| Formula | Symmetry | System | Functional | Remark | Result |
|---|---|---|---|---|---|
| BaPd₂P₂ | I4/mmm | I4/mmm starting geometry | MACE-MPA-0 (machine-learned potential) | - | B0 98 GPa |
| Fe₃Co₄PtPd₄ | Pmm2 | fixed Fe₃Co₄PtNi₄ cell | r²SCAN | - | net magnetization 1.4 μB per atom |
| ZrHf₃Si₄ | Pmm2 | under 6 GPa | PBE | - | volume 17 Å³ per atom |
| NiCu | Pm3̄m | - | PBE | - | net magnetization 0.1 μB per atom |
| PbGe₃Te₄ | Cm | - | HSE06@PBE | - | calculated lowest direct bandgap 0.928 eV |
| CdSnGe₂O₇ | C2 | (001) biaxial strain, ε = -1.6% | r2SCAN+rVV10 | - | direction-averaged hole mass mh (harmonic mean) 2.244 m_0; strain-induced change in total energy 3.962 meV/atom; avg. in-plane stress (+ = tension) -2.780 GPa |
| PbCd₄S₄Se | I4̄m2 | (100)-plane biaxial strain: +3%, cell clamped out of plane | SevenNet-l3i5+D3(BJ) (machine-learned potential) | - | strain-induced change in total energy 15.36 meV/atom; avg. in-plane stress (+ = tension) 2.924 GPa |
| Mo₃Fe₃Ge₂ | Pmmm | - | LDA | - | calculated E_gap 0.0 eV |
| Pb₇Se₆Te | C2/m | - | PBEsol | - | calculated E_gap 0.2 eV |
| Y₃GaN₄ | P3m1 | - | LDA | doubtful: it relaxed to a cell whose proportions differ from the given one's by over 8% | volume 15 Å³ per atom |
| InGaSe₂ | R3m | - | PBE+D3 | - | volume 28 Å³ per atom |
| SnTiMoTe₆ | Cm | - | revPBE | - | calculated E_gap 0.0 eV |
| Mo₂F₅ | C2/c | - | PBEsol | not the ground state; doubtful | direction-averaged hole mass mh (harmonic mean) 1.999 m_0; largest atomic spin magnetic moment 2.067 Bohr magnetons |
| PbZrO3 | Pnma | +2% uniaxial strain along [010] | PBE | doubtful | direction-averaged hole mass mh (harmonic mean) 0.867 m_0 |
| Mg₂CdO₃ | P3̄m1 | - | PBEsol | - | formation energy per atom -2.2 eV/atom |
| TaN | P63/mmc | - | optB88-vdW | doubtful | ⟨vF⟩ 4.728 10⁵ m/s |